DFT results

HSE06 at r2SCAN's lattice predicts that the Hᵢ–La_Al center in corundum (Al₂O₃) (charge -1, C1 symmetry, local vibrational mode: the 2nd highest of 3) has a harmonic wavenumber for a supercell of 80 lattice sites with single-k-point sampling of 1426 cm-1. r2SCAN+rVV10 gives a gain peak (mostly the Si-H stretch of SiH bonded to B and two Si) in the infrared difference spectrum (after less before, reacting groups only, field normal to the surface, 20 cm-1 line width) of the step BH3(g) + H* → BH2* + H2(g) (at a surface Si atom) on H-terminated Si(001)-(2×1) (2.4 nm² per periodic cell) (remark: the product may have lower forms) an ω_harm of 2113 cm-1. rev-vdW-DF2 gives the band of the O-H stretch of hydrogen-bonded OH2 bonded to Zr (3 modes per cell) on hydroxylated monoclinic ZrO₂(-111) slab carrying 2.3 terminal OH groups, 2.3 bridging OH groups and 2.3 H₂O molecules per square nanometer (1.3 nm² per periodic cell) (remark: such values missed their lab check in r2SCAN+rVV10) an intensity-weighted average harmonic wavenumber of 2789 cm-1. PBEsol at r2SCAN's lattice gives the Zr_Si–F_O center in low quartz (SiO₂) (charge +1, C1 symmetry, local vibrational mode: the only one, mainly a stretch of Si-F, in a phonon gap) (remark: its lab check passed, but had no case like this) a harmonic vibrational wavenumber of 916 cm-1. rev-vdW-DF2 gives the band of the antisymmetric N-H stretch of weakly hydrogen-bonded NH2 bonded to Si (3 modes per cell) at the reacting site after the step N-H* + SiMe3(NMe2) → N-SiMe2(NMe2)* + CH4 on NH₂/NH-terminated β-Si₃N₄(0001) (6.0 NH₂ nm⁻², 6.0 NH nm⁻²) (1.5 nm² per periodic cell) (remark: such values missed their lab check in r2SCAN+rVV10; the product may have lower forms) an intensity-weighted average harmonic wavenumber of 3497 cm-1. PBEsol at r2SCAN's lattice gives the Hᵢ–C_O center in ordered Hf₀.₅Zr₀.₅O₂ (Pc, No. 7) (polar orthorhombic phase, Hf and Zr in alternate (001) planes, charge +3, at a 3-fold site of O, C1 symmetry, local vibrational mode: the 3rd highest of 5, a bend or wag of H across its bond to C) (remark: the structure may be metastable in r2SCAN) a harmonic vibrational wavenumber of 1134 cm-1. GGA-PBEsol gives the band of the O-H stretch of hydrogen-bonded OH bonded to two Hf (the lower in wavenumber of 2 such; one mode per cell) on a-HfO₂ surface at a coverage of 6.7 OH/nm² (1.2 nm² per periodic cell) (remark: such values missed their lab check in r2SCAN+rVV10; one small patch, and a learned potential made the glass) an ω_harm of 2319 cm-1. rev-vdW-DF2 predicts that the band of the Zn-S stretch of SH bonded to Zn (2 modes per cell) on H₂S-covered zinc-blende ZnS(110) (one molecule per topmost Zn, degree of dissociation into SH and H equal to 1/3) (1.2 nm² per periodic cell) has an intensity-weighted average harmonic wavenumber of 298 cm-1. HSE06 at r2SCAN's lattice predicts that Cl on C's site next to interstitial H in 4H-SiC (P63mc) (4H polytype, charge 0, Cs symmetry, local vibrational mode: the 3rd highest of 3, a bend or wag of H across its bond to Si) has a harmonic vibrational wavenumber of 1431 cm-1. r2SCAN+rVV10 predicts that the band of the umbrella of CH3 bonded to N (3 modes per cell) at the reacting site after the step O-H* + Hf(NEtMe)4 → O-Hf(NEtMe)3* + HNEtMe on Ge(100)-(2×1), with one OH and one H on each dimer, and every OH on the same side of the row (1.3 nm² cell) (remark: the product may have lower forms) has an intensity-weighted average harmonic wavenumber of 1440 cm-1. ωB97X-D3(BJ) predicts that gaseous TaF3⁻ (doublet, anion of: tantalum trifluoride) has a harmonic vibrational frequency of mode 1 of 6 (ascending order) of 73 cm-1, a harmonic vibrational frequency of mode 2 of 6 (ascending order) of 112 cm-1, a harmonic vibrational frequency of mode 3 of 6 (ascending order) of 126 cm-1, a harmonic vibrational frequency of mode 4 of 6 (ascending order) of 565 cm-1, a harmonic vibrational frequency of mode 5 of 6 (ascending order) of 580 cm-1 and a harmonic vibrational frequency of mode 6 of 6 (ascending order) of 614 cm-1. r²SCAN gives the point defect Hᵢ in wurtzite ZnO (P6₃mc, No. 186) (charge +1, C3v symmetry, local vibrational mode: the highest of 3, mainly a stretch of O-H) a harmonic vibrational wavenumber of 3696 cm-1, a harmonic frequency with the defect's H replaced by D of 2687 cm-1 and a harmonic vibrational frequency with ¹⁸O substituted for ¹⁶O at an O site 0.97 Å from the defect H atom of 3684 cm-1. RPBE at r2SCAN's lattice predicts that the point defect O_As in CuAu-I ordered In₀.₅Ga₀.₅As (In and Ga in alternate (001) planes (the real alloy is mostly random), charge +1, Cs symmetry, local vibrational mode: the highest of 2, mainly a stretch of Ga-O) has a harmonic wavenumber for a supercell of 64 lattice sites with single-k-point sampling of 426 cm-1. ωB97X-D3(BJ) predicts that gaseous WSCl2 (name: dichlorosulfidotungsten) (remark: a ground state's spin is unsure) has a harmonic vibrational frequency of mode 1 of 6 (ascending order) of 77 cm-1, a harmonic vibrational frequency of mode 2 of 6 (ascending order) of 104 cm-1, a harmonic vibrational frequency of mode 3 of 6 (ascending order) of 117 cm-1, a harmonic vibrational frequency of mode 4 of 6 (ascending order) of 405 cm-1, a harmonic vibrational frequency of mode 5 of 6 (ascending order) of 417 cm-1 and a harmonic vibrational frequency of mode 6 of 6 (ascending order) of 600 cm-1. ωB97X-D3(BJ) predicts that gaseous P4 (name: tetraphosphorus) has a harmonic vibrational frequency of mode 1 of 6 (ascending order) of 410 cm-1, a harmonic vibrational frequency of mode 2 of 6 (ascending order) of 410 cm-1, a harmonic vibrational frequency of mode 3 of 6 (ascending order) of 518 cm-1, a harmonic vibrational frequency of mode 4 of 6 (ascending order) of 518 cm-1, a harmonic vibrational frequency of mode 5 of 6 (ascending order) of 518 cm-1 and a harmonic vibrational frequency of mode 6 of 6 (ascending order) of 678 cm-1.